DFT results

Task: estimate the mBEEF result for S_N in Ga7N3As4 (R3, #146) (substituted fraction x = 1/6) (remark: doubtful: it includes the strain energy of another functional's geometry).
Answer: substitution energy 0.08 eV

Task: estimate the DFT-PBEsol result for Zr_Ta (site 1 of 2) in Ta3Nb4 (I4/mmm, #139) (substituted fraction x = 1/15).
Answer: substitution energy 0.34 eV